manganese bismuth (MnBi) (P6_3/mmc, hexagonal), (11-20) facet, 4.3 Å film | DFT (PBE) | average DOS within approximately ±0.4 eV of the Fermi level 0.708 states/eV per atom | spin polarisation in the vicinity of the Fermi level -3.42 % | max. atomic spin moment m_s 3.451 μB
barium silver oxide BaAgO2 (Cmcm, orthorhombic), (001) facet, 4.4 Å film | rev-vdW-DF2 (remark: doubtful: it includes the strain energy of another functional's geometry) | surface energy σ 0.8 J/m2
ordered MoSe1.75S0.25, neutral molybdenum vacancy defect (next to 6 Se) in a sheet, 36-atom cell | DFT (PBEsol) | thickness between the outermost atoms 3.374 angstrom | average nearest-neighbor outward relaxation at the defect site -0.098 angstrom | maximum host-atom displacement 0.119 angstrom
hexagonal pentatitanium trisilicide, neutral native titanium interstitial, 32-atom cell, Si-rich | r2SCAN meta-GGA | formation energy E_f 4.2 eV
NaNO2 (Imm2), (110) surface, 14.8 Å film | r2SCAN meta-GGA | valence band maximum below the vacuum level 6.0 eV
rhombohedral boron carbide, neutral boron vacancy defect (next to 6 B), 60-atom cell, C-rich | SevenNet-l3i5 (machine-learned potential) | formation energy E_f 2.9 eV
hafnium palladium silicide HfPdSi (Pnma, orthorhombic), (010) facet, 9.7 Å film | DFT (PBE) | mean nearest-neighbour (NN) spacing 2.549 angstrom | vertical distance between the film's topmost and bottommost nuclei 8.046 angstrom | closest atom–atom distance 2.407 angstrom
Ni2GeSi (P21/m), (010) surface, 3.4 Å film | DFT (PBEsol) (remark: doubtful: it includes the strain energy of another functional's geometry) | surface energy σ 1.6 J/m2